Computed values

crystal; space group; theory; remark; TiTe2–TiS2 mixing energy (R3m endmembers as reference) [meV per atom]
TiTeS; Cm; MACE-MPA-0 (machine-learned potential); doubtful: it includes the strain energy of another functional's geometry; -41.04